First-principles data

SiOCH, modeled as methylated amorphous SiO2 with 2.8 Si-CH3 and 1.4 OH per nm², reaction O-[C3H9Si]* + AlEt3 → O-AlEt2* + [C3H9Si]Et (AlEt3 = triethylaluminium) at a full inhibitor layer of (dimethylamino)trimethylsilane (bound by SiMe3(NMe2) + H* → SiC3H9* + C2H7N; 0.7 per nm²), 1.45 nm² cell, gas at 10 Pa; transition-state theory on HSE06-D3(BJ)//r²SCAN+rVV10 (remark: not checked against measurements; one patch of a glass that a learned potential made; the slab may have a lower form; with estimated vibrations); log10 of the net rate per site in s⁻¹ at 150 °C, for this reaction in the absence of competing ones: -15.1; log10 of the net rate per site in s⁻¹ at 250 °C, for this reaction in the absence of competing ones: -13.0; log10 of the net rate per site in s⁻¹ at 350 °C, for this reaction in the absence of competing ones: -11.6